Computed values

Formula, Case, Theory, Remark, Armchair lattice constant [Å], Lattice parameter in the zigzag direction [Å], Height difference h between the uppermost and lowermost atomic planes [Å], Armchair component of the polar cation displacement [Å], 2D polarization (in-plane) [pC/m], Mean effective charge of a metal cation over its polar off-centre shift [e]
single layer of SnS-type SnSe, "biaxial strain: +1%, starting geometry for relaxation: polar", PBEsol, not checked against measurements, 4.279, 4.280, 2.69, 0.125, 118, 5.4